Calculated properties

With r²SCAN, we obtain for a sheet of Hf2SnS3Se3 (+3% biaxial strain in its plane) a m$_h$* (harmonic average over directions) of 0.288 m0, a strain-induced change in total energy of 18.90 meV/atom and a mean normal membrane stress (tension positive) of 2.432 N/m. Experimentally, unstrained Fe2O3 (hematite, R-3c) has an ordered moment of 4.9 μB (for Fe, bulk). Calculations on α-Fe$_2$O$_3$ in R-3c, No. 167 (+4.5% equibiaxial strain in (0001), other strain components zero) with r²SCAN (remark: doubtful: the run may have ended in a false, metastable or unconverged electronic or spin state) yield a m$_h$* (harmonic average over directions) of 1.812 m0 and a maximum spin magnetic moment on a single atom of 4.040 μB. With GGA-PBE, we obtain for triclinic Ge1 Pb1 S3 Se1 in P1, No. 1 (lattice parameters set to SnGeSeS$_3$ values) a m$_h$* (harmonic average over directions) of 0.698 m0. Calculations on orthorhombic Ba1 Hf1 O6 Sr1 Ti1 in Pmmm, No. 47 (+2% equibiaxial strain in (100), other strain components zero) with r²SCAN (remark: doubtful) yield a m$_h$* (harmonic average over directions) of 1.362 m0.